Calculated properties

Within transition-state theory on rev-vdW-DF2//r²SCAN+rVV10 (no better than guessing on published processes), the initial uptake of tricarbonyl(trimethylenemethane)ruthenium with no inhibitor on (100)-oriented Si substrate (2×1, every dimer atom bonded to one H) relative to an amorphous SiO₂ substrate (4.1 OH/nm²) (precursor partial pressure 10 Pa) (remark: this method missed its lab check on sticking probabilities; first steps on ideal surfaces, not a film's selectivity; one patch of a glass that a learned potential made; the limits are for a further step that takes 1 s or no time; the reference surface relaxed to a lower form; the slab has a lower form; this approach missed its lab check on selectivity; uptake on H-terminated Si is rough) is found to have a log10(uptake rate on H-terminated Si / uptake rate on SiO₂) at 350 °C (lower bound) of -5.4.